Compound; Space group; Case; Functional; Substitution energy [eV]
pyrite-type palladium diarsenide; -; Se on the As site, on 1 of 16 sublattice sites; PBE; -0.09
Pb2TiSnO6; P4mm; Bi substituting for Sn, 1 in 4; PBE; 2.25
bcc niobium; -; substitutional Ti, on 1 of 32 sublattice sites; PET-MAD-S 1.6 (machine-learned potential); 0.02
delta-hafnium nitride; -; O on the N site, on 1 of 16 sublattice sites; r2SCAN; -0.96